## P4/mmm TiAlN$_2$(001) [rock salt (100)] on an I$\bar{4}$2d zinc tin arsenide (100) substrate
r²SCAN+rVV10 results
shortest distance across: 2.17 Å
interface dipole: -2.52 eV

## Pm$\bar{3}$m lanthanum tristannide (100) on an I$\bar{4}$2m Zr$_3$GeO$_8$(001) substrate
r²SCAN+rVV10 results
shortest distance across: 2.44 Å
interface dipole: -0.85 eV

## C2/m cobalt monogermanide (001) on a P6$_3$mc cadmium sulfide (10$\bar{1}$0) substrate
r²SCAN+rVV10 results
shortest distance across: 2.13 Å
interface dipole: -0.63 eV

## R$\bar{3}$m bismuth(01$\bar{1}$2) on a Cmc2$_1$ Ag$_2$GeS$_3$(110) substrate
r²SCAN+rVV10 results
shortest distance across: 2.82 Å
interface dipole: -1.29 eV

## I4/mmm ZrAl3(001) on Pa-3 ZnSe2(100)
r²SCAN+rVV10 results
shortest distance across: 2.44 Å
interface dipole: -0.60 eV

## Fm$\bar{3}$m nickel disilicide (111) on a P$\bar{3}$m1 magnesium antimonide (0001) substrate
r²SCAN+rVV10 results
shortest distance across: 2.72 Å
interface dipole: 1.75 eV

## Fm$\bar{3}$m tantalum nitride (100) on a R3c lithium tantalate (11$\bar{2}$0) substrate
r²SCAN+rVV10 results
shortest distance across: 2.00 Å
interface dipole: -0.42 eV

## I41md TaAs(001) on I41/amd BaCu2O2(001)
r²SCAN+rVV10 results
shortest distance across: 1.82 Å
interface dipole: 3.11 eV